Calculated properties

When CuZr in #221 is calculated with LDA+SOC, the mean carrier speed at the Fermi energy is 3.012 10⁵ m/s.

When NaNbO$_3$ in #160 is calculated with GGA-PBE, the lowest zone-center optical phonon frequency (negative if imaginary) is 90.38 1/cm and the orientationally averaged electronic relative permittivity ε$_r$,∞ is 5.127.